r2SCAN+U gives Ni3O5V (P2/m, no. 10) a max. atomic moment of 1.70 μ_B, a magnetization of 0.07 T and an E(lowest non-FM order) − E(FM) of -57 meV per magnetic atom.
r2SCAN gives AuBaPdYZr (I4mm, no. 107) a net magnetic moment μ of 0.0 Bohr magnetons per atom.
r2SCAN+rVV10 predicts that GeLi2Te4Yb (I-42m, no. 121) has a cell volume per atom of 28 Å³/atom.
r2SCAN+rVV10 gives Bi5Ru3 (P21/m, no. 11) a density of 10.66 g cm⁻³.
r2SCAN gives the (100) facet of Al2CoMn (I4/mmm, no. 139) an E_surf of 1.9 J/m².
r2SCAN gives Ti6C (R-3) a B_0 of 131 GPa.
r2SCAN predicts that Re4Os5B (P-6m2) has a net magnetic moment μ of 0.0 Bohr magnetons per atom.
HSE06 gives BiO6OsTi (Pna21, no. 33) a theoretical min. direct gap of 2.09 eV, a density of 8.30 g cm⁻³ and an energy relative to competing phases of 21 meV per atom.